Computed values

CsRbLi2Hg2Te4 (Cmm2) by vdW-DF3-opt2 -> mean atomic volume 34.7 A^3/atom
ordered HgGe₀.₅Si₀.₅As₂ (I4̄), uniaxially strained by -1% along [001] by SOGGA -> mean atomic volume 24.2 A^3/atom
Ir₂PdAl₃ (P4/mmm) by r2SCAN+SOC -> mean atomic volume 13.7 A^3/atom
MoCu₄ (R3̄m) by WC -> electronic DOS in a window of about ±0.2 eV centered on the Fermi energy 0.499 states/eV per atom
KLiMg₃O₄ (Cm) by SevenNet-0+D3(BJ) (machine-learned potential) -> bulk modulus K 65 GPa
ordered In₀.₇₅Al₀.₂₅N (R3m) by HSE -> computed min. direct gap 1.133 eV
CuAsTe (Pnma) by DFT-LDA -> computed band-gap energy 0.00 eV
CaYLiS3 (C2/m) by GGA-PBEsol -> shear modulus (VRH average) 36.97 GPa, polycrystalline Young's modulus (Hill) 92.43 GPa, Poisson's ratio (Hill) 0.250, longitudinal sound velocity vl (polycrystalline) 5.947 km/s, transverse acoustic velocity vT in polycrystalline form 3.432 km/s
InAl₂As₃ (I4̄m2) by r²SCAN -> lowest zone-center optical phonon frequency (negative if imaginary) 68.54 cm-1
Ru₂Al₃ (I4/mmm), uniaxially strained by -1% along [100] by GGA-PBEsol (remark: without LO-TO splitting) -> maximum zone-center phonon frequency (no LO-TO splitting) 407 cm-1
SrLaNi₄ (F4̄3m) by GGA-PBEsol -> electronic DOS in a window of about ±0.2 eV centered on the Fermi energy 0.773 states/eV per atom, shear modulus (VRH average) 32.56 GPa, polycrystalline Young's modulus (Hill) 88.36 GPa, elastic constant C11 136.8 GPa, elastic constant C12 86.08 GPa, elastic constant C44 38.48 GPa
Ge2S3Se (Pm) by HSE -> computed min. direct gap 1.022 eV, hole eff. mass (directional harmonic avg.) 0.472 m₀
SnGeSi4 (Cm) by r²SCAN -> mean atomic volume 22.6 A^3/atom
Mo3Ru (Pm-3n) by GGA-PBEsol -> mean atomic volume 15.0 A^3/atom
full-Heusler MnCo₂Al, biaxially strained by -1.2% in the (111) plane by CHGNet 0.3.0 (machine-learned potential) -> mean atomic volume 11.5 A^3/atom
BaCaAu2Bi2 (P-3m1), on the lattice of BaCaAu2Sb2 by DFT-LDA (remark: without LO-TO splitting) -> maximum zone-center phonon frequency (no LO-TO splitting) 206 cm-1
Mg₂Rh₃In (Cmmm) by HSE12s -> mean atomic volume 15.1 A^3/atom
NiCuC₄N₄ (Cmcm) by rVV10 -> formation enthalpy 0.32 eV per atom
Y2CrN (R-3m), -1.5% biaxial strain in the (0001) plane by DFT-LDA -> electronic DOS in a window of about ±0.2 eV centered on the Fermi energy 0.998 states/eV per atom, Fermi-surface average of vF 2.197 10⁵ m/s, spin polarisation in the vicinity of the Fermi level -18.17 %, maximum site-projected spin moment 3.525 μB
NbWSSe3 (P3m1), at 4 GPa by optB88-vdW -> mean atomic volume 19.7 A^3/atom
CoSiP2 (C2) by vdW-DF2 -> electronic DOS in a window of about ±0.4 eV centered on the Fermi energy 0.610 states/eV per atom
ordered Cs₀.₅Rb₀.₅ZnI₃ (Cm) by r²SCAN -> formation enthalpy -1.29 eV per atom
InGa₃TiSb₅ (R3m), lattice fixed to that of InGa₃AlSb₅ by WC -> magnetization M 0.10 μ_B/atom
ordered CaS₀.₅Se₀.₅ (R3̄m), uniaxially strained by +0.75% along [0001] by DFT-LDA -> computed band-gap energy 1.93 eV